Task: estimate the r2SCAN+rVV10//rev-vdW-DF2 result for Al(Me-amd) adsorbed on Co(0001) (Me-amd: N,N'-dimethylacetamidinate) (remark: the same calculation in rev-vdW-DF2 missed its lab check).
Answer: formation energy (against Al(s), CH4(g), NH3(g) and H2(g)) 2.53 eV

Task: estimate the r2SCAN result for F occupying the oxygen site in amorphous 1:3:2 In-Ga-Zn oxide (n-type limit (E_F at the CBM), chemical potentials set by ½F2 and ½O2, original first shell of the O site: Ga at 1.85 Å, In at 2.09 and 2.09 Å) (remark: a learned potential made the glass; not checked against measurements; one site in one model; in a larger cell the conduction band may take its electrons).
Answer: formation energy (charge -1) 0.22 eV